Within PBEsol, ZnSiP2 in P4/mmm (remark: doubtful) is found to have an average band velocity magnitude at E_F of 9.979 10⁵ m/s.
Within PBE, CaHfAg2Sn4 in P4/mmm ([110] axis strained uniaxially by -0.5%) is found to have a cell volume per atom of 23.3 Å3/atom.